DFT results

a gate stack of 4 nm HfO2 on 1.4 nm SiO2 with isolated Zr dopants in the HfO2 was studied in r²SCAN (Freysoldt), where its E_bind equals 0.000 eV, its log10 threshold voltage drift (mV) equals -0.348, its decimal logarithm of the gate current per unit area in amperes per square centimetre equals -4.69 and its base-10 logarithm of the telegraph noise in µV equals 2.49.